r2SCAN meta-GGA run on a-InGaZnO4 (low density, 4.75 g/cc), O atom (bonded to 1 In and 3 Zn; 3.47 Å from the defect) at interstitial H (charge +1; as a hydroxyl; nearest metals Ga at 2.5 Å, In at 2.8 Å, In at 2.9 Å, In at 3.0 Å and In at 3.0 Å) (remark: not checked against measurements; a learned potential made the glass; includes a lasting rearrangement of the glass; without the cell's charged background, about 0.2 eV higher per unit of positive charge; with the core hole its sign may differ) finished: initial-state O 1s binding-energy shift (relative to its element's mean in the defect-free film) = 0.50 eV, initial-state O 1s binding-energy shift (relative to the same atom without the defect) = 0.30 eV